When the etch step (*O)2(*SiH)SiH + HCl(g) → (*O)(*SiH)SiHCl + *OH (HCl breaking the Si-O back bond; O inserted in two of its back bonds) on Si(100)(2×1) with two H atoms per dimer (one on each Si) (cell area 1.18 nm²) is calculated with HSE06-D3(BJ)//r²SCAN+rVV10 (remark: not checked against measurements), the reactant adsorption energy (negative if bound) is -0.31 eV and the reaction energy from separated reactants to product is -0.14 eV.
When the etch step (*O)3Si(OH) + SF4(g) → (*O)3SiF + SF3(OH)(g) (SF4 replacing OH) on amorphous SiO2 with 4.1 OH per nm² (at a site where one Si atom starts bonded to O at 1.59, O at 1.61, O at 1.64, O at 1.65 Å, 1.45 nm² cell) is calculated with ωB97M-V//r²SCAN+rVV10 with a CCSD(T) cluster correction (remark: not checked against measurements; one patch of a glass that a learned potential made; one site of one small amorphous model; the surface is metastable, as it has a lower form), the adsorption energy before reaction (negative if bound) is -0.44 eV, the ΔE_rxn (separated reactants → separated products) is -0.44 eV and the reaction energy from the separated reactants to the adsorbed products, before desorption is -0.65 eV.